Within PBEsol, ordered Ta$_{0.5}$Nb$_{0.5}$P [P$\bar{6}$] is found to have a ρ$_{calc}$ of 7.906 g/cm3, an average nearest-neighbor distance of 2.426 Å, a cell length a of 6.126 Å, a cell parameter along the c axis of 6.511 Å and a mean distance between the phosphorus site and the 5 closest atoms of 2.477 Å.
Within PBEsol, Sc$_{3}$YGa$_{2}$N$_{6}$ [Cm] is found to have a ρ$_{calc}$ of 4.620 g/cm3, an average nearest-neighbor distance of 2.018 Å, a cell length a of 11.71 Å, a cell parameter along the b axis of 3.487 Å, a cell parameter along the c axis of 7.922 Å and a conventional unit cell angle β of 96.36 deg.
Within PBEsol, Ba$_{2}$TiNbO$_{6}$ [P$\bar{3}$m1] is found to have a ρ$_{calc}$ of 5.748 g/cm3, an average nearest-neighbor distance of 2.189 Å, a cell length a of 5.850 Å, a cell parameter along the c axis of 4.985 Å and a mean distance between the oxygen site and the 2 closest atoms of 2.011 Å.
SnCrMoSe$_{6}$ [P3m1] was studied in rev-vdW-DF2, where its ρ$_{calc}$ equals 6.224 g/cm3, its average nearest-neighbor distance equals 2.591 Å, its cell length a equals 3.590 Å, its cell parameter along the c axis equals 17.70 Å and its mean distance between the chromium site and the 6 closest atoms equals 2.502 Å.
Zn$_{7}$S$_{4}$Se$_{3}$ [R3m] (ordered R3m structure with 43% unlike-atom pairs) was studied in PBE, where its ρ$_{calc}$ equals 4.514 g/cm3, its average nearest-neighbor distance equals 2.383 Å, its cell length a equals 3.938 Å and its cell parameter along the c axis equals 67.60 Å.
cubic perovskite PbTiO$_{3}$ (relaxed from Pmmm) was studied in PBEsol, where its ρ$_{calc}$ equals 8.354 g/cm3, its average nearest-neighbor distance equals 2.122 Å, its cell length a equals 3.920 Å and its minimum nearest-neighbour distance for Pb equals 2.772 Å. In the lab, it shows a = 3.96 Å (cubic perovskite). In the lab, PbTiO3 (P4mm) shows a density of 7.9 g/cm³ (single crystal).
Within PBE, LuAlO$_{3}$ [Cm] is found to have a ρ$_{calc}$ of 6.920 g/cm3, an average nearest-neighbor distance of 1.929 Å, a cell length a of 11.60 Å, a cell parameter along the b axis of 3.177 Å, a cell parameter along the c axis of 7.372 Å and a conventional unit cell angle β of 118.0 deg. Experiment gives LuAlO3 (perovskite, Pnma) a density of 8.3 g/cm³ (single crystal, Ce-activated).
Within r²SCAN, Al$_{3}$NPAs [Imm2] is found to have a ρ$_{calc}$ of 3.257 g/cm3, an average nearest-neighbor distance of 2.183 Å, a cell length a of 3.676 Å, a cell parameter along the b axis of 3.679 Å, a cell parameter along the c axis of 15.15 Å and an average distance from the Al site to the atoms in its nearest-neighbour shell of 2.216 Å.
WCo$_{2}$Al [Fm$\bar{3}$m] (AFM stacking of FM (110) layers) was studied in PBEsol, where its ρ$_{calc}$ equals 11.04 g/cm3 and its average nearest-neighbor distance equals 2.524 Å.
Pt$_{2}$Cu$_{3}$ [P6$_{3}$/mmc] was studied in PBE, where its ρ$_{calc}$ equals 11.87 g/cm3, its average nearest-neighbor distance equals 2.522 Å, its cell length a equals 3.843 Å, its cell parameter along the c axis equals 12.70 Å and its average distance from the Cu site to the atoms in its nearest-neighbour shell equals 2.544 Å.
Within PBE, MgZn2S3 [P3m1] is found to have a ρ$_{calc}$ of 3.292 g/cm3, an average nearest-neighbor distance of 2.371 Å, a cell length a of 3.906 Å, a cell parameter along the c axis of 9.593 Å and a mean distance between the sulfur site and the 4 closest atoms of 2.394 Å.
Within LDA, HgCd$_{4}$S$_{4}$Se [I$\bar{4}$m2] is found to have a ρ$_{calc}$ of 5.803 g/cm3, an average nearest-neighbor distance of 2.506 Å, a cell length a of 4.116 Å, a cell parameter along the c axis of 28.96 Å and a mean distance between the mercury site and the 4 closest atoms of 2.515 Å.
Within r²SCAN, TiSi3O8 [C2/m] is found to have a ρ$_{calc}$ of 4.277 g/cm3, an average nearest-neighbor distance of 1.784 Å, a cell length a of 8.535 Å, a cell parameter along the b axis of 5.513 Å, a cell parameter along the c axis of 4.293 Å and a conventional unit cell angle β of 90.87 deg.
Within PBEsol, CaPbHf$_{2}$O$_{6}$ [P4mm] is found to have a ρ$_{calc}$ of 8.425 g/cm3, an average nearest-neighbor distance of 2.112 Å, a cell length a of 4.064 Å, a cell parameter along the c axis of 8.358 Å and a minimum nearest-neighbour distance for Pb of 2.576 Å.
MgAuP [P$\bar{6}$2m] was studied in PBE, where its ρ$_{calc}$ equals 7.878 g/cm3, its average nearest-neighbor distance equals 2.600 Å, its cell length a equals 6.863 Å, its cell parameter along the c axis equals 3.910 Å and its mean distance between the gold site and the 4 closest atoms equals 2.616 Å.
K [Im-3m] was studied in PBEsol, where its ρ$_{calc}$ equals 0.918 g/cm3. In the lab, it shows a density of 0.86 g/cm³ (bcc).